SrAg5Al7 (space group Imm2), Pd substituting for Ag (12-fold site), 10% Pd; HSE06; density of states within about 0.4 eV of the Fermi level: 0.232 states/eV per atom
SnPtS2Te2 (space group Pm, monoclinic), Se substituting for Te (next to 1 Pt and 2 Sn), 12.5% Se; r2SCAN+rVV10; calculated widest gap near the Fermi level: 0.384 eV; calculated gap between filled and empty levels: 0.384 eV